First-principles data

| formula | space group | theory | net magnetic moment [μB per atom] |
|---|---|---|---|
| K$_{2}$Mg$_{3}$SiP$_{4}$ | C222 | r2SCAN | 0.00 |
| HgCd$_{2}$ | I4/mmm | r2SCAN | 0.00 |
| calcium nitride chloride (Ca$_{2}$NCl) | R-3m | r2SCAN | 0.00 |
| barium pyrovanadate (Ba$_{2}$V$_{2}$O$_{7}$) | P-1 | r2SCAN | 0.00 |
| Sc$_{4}$PdZn$_{3}$ | Im-3m | r2SCAN | 0.00 |
| Ca$_{2}$ZnMn$_{3}$Sn$_{2}$O$_{12}$ | P4$_{2}$/n | r2SCAN+U | 0.55 |
| wurtzite gallium arsenide | P6$_{3}$mc | r2SCAN | 0.00 |
| Ti$_{4}$GaN$_{2}$ | Cmcm | r2SCAN | 0.00 |